{"formula": "Au₅Zn₅Al", "sg": "P1̄", "xc": "DFT (r2SCAN)", "resistivity–mean free path product along the worst axis [×10⁻¹⁶ Ω m²]": 18.9}
{"formula": "La₂IrAgGe₄", "sg": "Amm2", "xc": "DFT (r2SCAN)", "resistivity–mean free path product along the worst axis [×10⁻¹⁶ Ω m²]": 53.2}
{"formula": "La₂Mo₂C₃", "sg": "P2₁/c", "xc": "DFT (r2SCAN)", "resistivity–mean free path product along the worst axis [×10⁻¹⁶ Ω m²]": 42.9}
{"formula": "Ca₂NiIr₃Ga₄", "sg": "P4̄m2", "xc": "DFT (r2SCAN)", "resistivity–mean free path product along the worst axis [×10⁻¹⁶ Ω m²]": 26.0}
{"formula": "Ba₂Ag₃SnBi₄", "sg": "P4̄m2", "xc": "r2SCAN+rVV10", "resistivity–mean free path product along the worst axis [×10⁻¹⁶ Ω m²]": 302}
{"formula": "Mg₂Ag₃Ga", "sg": "Cmmm", "xc": "DFT (r2SCAN)", "resistivity–mean free path product along the worst axis [×10⁻¹⁶ Ω m²]": 15.1}
{"formula": "Ca₈PtAg₂", "sg": "Cm", "xc": "DFT (r2SCAN)", "resistivity–mean free path product along the worst axis [×10⁻¹⁶ Ω m²]": 34.6}
{"formula": "Ni₉CuSb₂", "sg": "P4/mmm", "xc": "DFT (r2SCAN)", "resistivity–mean free path product along the worst axis [×10⁻¹⁶ Ω m²]": 42.8, "current spin polarization [%]": 3}
{"formula": "La₃Mg₄Rh₄", "sg": "Immm", "xc": "DFT (r2SCAN)", "resistivity–mean free path product along the worst axis [×10⁻¹⁶ Ω m²]": 32.5}
{"formula": "Sc₆Pd₅Pt", "sg": "Immm", "xc": "DFT (r2SCAN)", "resistivity–mean free path product along the worst axis [×10⁻¹⁶ Ω m²]": 11.1}
{"formula": "PtCuZn₃", "sg": "C2/c", "xc": "DFT (r2SCAN)", "resistivity–mean free path product along the worst axis [×10⁻¹⁶ Ω m²]": 13.4}
{"formula": "Y3Cu2", "sg": "P4/mbm", "xc": "DFT (r2SCAN)", "resistivity–mean free path product along the worst axis [×10⁻¹⁶ Ω m²]": 19.2}
{"formula": "Pa2H2SeS", "sg": "P-3m1", "xc": "DFT (r2SCAN)", "resistivity–mean free path product along the worst axis [×10⁻¹⁶ Ω m²]": 66.3}
{"formula": "Ba3Bi2ZnO9", "sg": "P-3m1", "xc": "DFT (r2SCAN)", "resistivity–mean free path product along the worst axis [×10⁻¹⁶ Ω m²]": 205}
{"formula": "Pd₄AuSb", "sg": "C2/m", "xc": "DFT (r2SCAN)", "resistivity–mean free path product along the worst axis [×10⁻¹⁶ Ω m²]": 15.0}
{"formula": "C14 WBe₂", "sg": "P6₃/mmc", "xc": "DFT (r2SCAN)", "resistivity–mean free path product along the worst axis [×10⁻¹⁶ Ω m²]": 21.8}
{"formula": "HfZr6Zn5", "sg": "Immm", "xc": "DFT (r2SCAN)", "resistivity–mean free path product along the worst axis [×10⁻¹⁶ Ω m²]": 23.2}
{"formula": "La₆YMg₂", "sg": "Fmmm", "xc": "DFT (r2SCAN)", "resistivity–mean free path product along the worst axis [×10⁻¹⁶ Ω m²]": 22.2, "current spin polarization [%]": 7}
{"formula": "SrRuIrSn₂", "sg": "P4/nmm", "xc": "DFT (r2SCAN)", "resistivity–mean free path product along the worst axis [×10⁻¹⁶ Ω m²]": 38.3}
{"formula": "Rb2CePaSe4", "sg": "P2/m", "xc": "r2SCAN+rVV10", "resistivity–mean free path product along the worst axis [×10⁻¹⁶ Ω m²]": 166, "current spin polarization [%]": 98}
{"formula": "Ba6MgAl2", "sg": "Immm", "xc": "DFT (r2SCAN)", "resistivity–mean free path product along the worst axis [×10⁻¹⁶ Ω m²]": 85.5, "current spin polarization [%]": -14}
{"formula": "Ca₂ScZn₃", "sg": "Cmmm", "xc": "DFT (r2SCAN)", "resistivity–mean free path product along the worst axis [×10⁻¹⁶ Ω m²]": 21.4}
{"formula": "Sc5NpN6", "sg": "C2/m", "xc": "DFT (r2SCAN)", "resistivity–mean free path product along the worst axis [×10⁻¹⁶ Ω m²]": 36.7}
{"formula": "LaMg₂Zn₃", "sg": "P6/mmm", "xc": "DFT (r2SCAN)", "resistivity–mean free path product along the worst axis [×10⁻¹⁶ Ω m²]": 18.8}